DFT results

Crystal & Space group & Functional & Formation energy from the elements [eV per atom] & experiment \\
\hline
Ru$_{2}$LaSi$_{2}$ & I4/mmm & r2SCAN+rVV10 & -0.94 & - \\
Ta$_{2}$Zn$_{3}$O$_{8}$ & C2/c & DFT-r2SCAN & -2.44 & - \\
CoSn & P63/mmc & DFT-r2SCAN & 0.09 & CoSn (P6/mmm): formation enthalpy = -30.1 kJ/mol, or -0.156 eV/atom (298 K) \\
Zn16PdHf15O48 & R3 & DFT-HSE06 & -2.60 & - \\
HfSiTe (hafnium silicon telluride) & I4/mmm & r2SCAN+D4 & -0.73 & - \\
MgSr$_{2}$N$_{2}$ & P2$_{1}$/m & r2SCAN+rVV10 & -0.79 & - \\
Cs2S8O25 & P-1 & r2SCAN+rVV10 & -1.39 & - \\
GaPtMg & F$\bar{4}$3m & DFT-r2SCAN & -0.69 & - \\
Mo$_{6}$RaO$_{12}$ & I4/m & DFT-HSE06 & -2.04 & - \\
Hf5ZrS8 & Cm & DFT-r2SCAN & -1.71 & - \\
LuCuSe2 & P63mc & DFT-r2SCAN & -1.35 & - \\
SnCu$_{4}$Li & F$\bar{4}$3m & DFT-r2SCAN & -0.10 & - \\
Pt$_{2}$Ni & P6$_{3}$/mmc & DFT-r2SCAN & -0.06 & - \\
Fe$_{7}$Mn$_{2}$Si$_{3}$ & Cmcm & DFT-r2SCAN & -0.17 & - \\
In$_{8}$Te & P$\bar{3}$m1 & r2SCAN+rVV10 & -0.05 & - \\
Sn$_{4}$Sr$_{3}$As$_{5}$ & P$\bar{3}$m1 & r2SCAN+rVV10 & -0.73 & - \\
Au$_{2}$NiO$_{2}$ & R$\bar{3}$m & DFT-r2SCAN & -0.57 & - \\
SrHf(BO3)2 & P-31c & r2SCAN+rVV10 & -3.24 & - \\
GaMnO$_{3}$ & P$\bar{1}$ & DFT-r2SCAN & -2.06 & - \\
Cu2Au3 & P4132 & DFT-r2SCAN & -0.02 & - \\
Ce$_{2}$AsO$_{2}$ & P6$_{3}$/mmc & DFT-r2SCAN & -2.94 & - \\
Hf$_{15}$PdO$_{32}$ & C2 & DFT-r2SCAN & -3.55 & - \\
Ga$_{11}$Cs$_{27}$Te$_{10}$ & P3 & DFT-r2SCAN & -0.83 & - \\
TlNi$_{4}$Ho & F$\bar{4}$3m & DFT-r2SCAN & -0.27 & - \\